At the LDA level, B2SbAs (P-4m2) (remark: doubtful: it includes the strain energy of another functional's geometry) shows a formation energy referenced to the F4̄3m phases of BSb and BAs of 61.71 meV per atom.